Computed values

- Mg2PoTe [Pbam], ion: Mg, by: vacancy, directions: 1: r2SCAN+rVV10 (on a learned potential's structures, which DFT didn't relax again where its forces were small, with any size correction from that potential's own relaxations) Mg vacancy migration barrier 0.67 eV